Calculated properties

## gaseous CClBrI, name: bromochloroiodomethyl radical
ωB97X-D3(BJ) results
Hirshfeld spin population on the Br atom: 0.13
Hirshfeld spin population on the I atom: 0.12